Crystal, Symmetry, System, Theory, Mean radial displacement of the defect's first coordination shell (positive outward) [angstrom], Largest displacement magnitude among host-lattice atoms [angstrom]
Zr3CN2, "P-3m1, no. 164", "neutral C vacancy defect, cell size N_atoms = 24", PBEsol, 0.066, 0.066
Cu2Al3, P-3m1, "neutral Al vacancy (6-fold site), 45-atom cell", r²SCAN, -0.067, 0.073
NbMoS4, P-6m2, "neutral Nb vacancy, 24-atom cell", PBE+D3(BJ), 0.027, 0.059
magnesium zinc oxide (Mg2ZnO3), "Immm, no. 71", "neutral Zn-on-Mg antisite defect, +1.5% biaxial strain in the (001) plane (cubic {110}), 30-atom supercell", PBEsol, 0.024, 0.032
magnesium cadmium zinc oxide (MgCd2ZnO4), "Pm, no. 6", "neutral O vacancy defect (next to 3 Cd and 1 Mg), cell size N_atoms = 32", PBEsol, -0.163, 0.303
barium hafnium titanium oxide (Ba3Hf2TiO9), "P-3m1, no. 164", "neutral Ba vacancy defect (site 2 of 2), cell size N_atoms = 30", PBEsol, 0.034, 0.125
hafnium zirconium nitride (HfZrN), "Pmn21, no. 31", "neutral Hf-on-Zr antisite defect, cell size N_atoms = 24", r²SCAN, -0.026, 0.027
gallium phosphide (GaP), "R-3m, no. 166", "neutral P vacancy defect, cell size N_atoms = 28", PBEsol, -0.256, 0.444